Calculations on the reaction AlBr3* → AlBr2* + Br* on Mo(111) with r2SCAN+rVV10//rev-vdW-DF2 (remark: the same calculation in rev-vdW-DF2 missed its lab check) yield an activation barrier relative to the adsorbed reactant of 0.22 eV and an E_a,app (from the gas-phase reactant) of -4.41 eV.